DFT results

| Crystal | Space group | Functional | Result |
|---|---|---|---|
| C20H8Se2 | P21/c | rVV10 | calculated VBM–CBM gap 1.73 eV |
| Ca2LaYGa4Si4 | C2/m, #12 | DFT-PBEsol | Debye characteristic temperature from elastic data 372.0 K |